First-principles data

ωB97X-D3(BJ) predicts that the gas-phase formation of PtI2(CO)2 and CH4 from Pt(CH3)I(CO)2 and HI by protonolysis has a Pt-I distance (new bond in the first product) of 2.59 Å, a Pt-I Mayer bond order (new bond in the first product) of 0.78, a Hirshfeld charge on the Pt in the first product of 0.19 e, a H-C distance (new bond in the second product) of 1.10 Å and a H-C Mayer bond order (new bond in the second product) of 1.00.